With transition-state theory with Eckart tunneling on PW6B95-D3(BJ)//ωB97X-D3(BJ), we obtain for the gas-phase protolysis WO(OH)2Cl2 + H2O → WO(OH)3Cl + HCl (remark: the same calculation in ωB97M-V missed its lab check on rates) a log10 of the rate constant in cm³ molecule⁻¹ s⁻¹ (100 °C, high-pressure limit) of -15.3, a log10 of the rate constant in cm³ molecule⁻¹ s⁻¹ (200 °C, high-pressure limit) of -15.0, a log10 of the rate constant in cm³ molecule⁻¹ s⁻¹ (300 °C, high-pressure limit) of -14.7 and a log10 of the rate constant in cm³ molecule⁻¹ s⁻¹ (400 °C, high-pressure limit) of -14.5.

With transition-state theory with Eckart tunneling on ωB97M-V//ωB97X-D3(BJ), we obtain for IrCl(CO)3 + SiH3 → Ir(CO)3 + SiH3Cl (abstraction, gas phase) (remark: not checked against measurements; in ωB97M-V at 300 °C it's limited by collisions, so only an upper bound; overstated, as the saddle lies below the reactants; strong spin-orbit coupling is left out) a log10 of the rate constant in cm³ molecule⁻¹ s⁻¹ (100 °C, high-pressure limit) of -9.4, a log10 of the rate constant in cm³ molecule⁻¹ s⁻¹ (200 °C, high-pressure limit) of -9.3, a log10 of the rate constant in cm³ molecule⁻¹ s⁻¹ (300 °C, high-pressure limit) of -9.5 and a log10 of the rate constant in cm³ molecule⁻¹ s⁻¹ (400 °C, high-pressure limit) of -9.9.